First-principles data

crystal & symmetry & case & functional & result \\
\hline
orthorhombic La2AgCu & Amm2, #38 & - & MS1 & mean atomic volume 26.6 Å³/atom \\
orthorhombic ordered Cs0.5Rb0.5NaZrO3 & Amm2, #38 & - & PBEsol & Debye temperature from elastic constants 263.4 K \\
monoclinic SrHfV2O8 & C2/m, #12 & +1.5% uniaxial strain along [001], other dimensions held & vdW-DF2 & calculated minimum direct band gap 2.851 eV \\
TaNO & I41md & +1.5% biaxial strain in the (001) plane, other dimensions held & BEEF-vdW & strain energy 9.825 meV atom⁻¹; half-trace of the in-plane stress tensor (compression negative) 7.846 GPa \\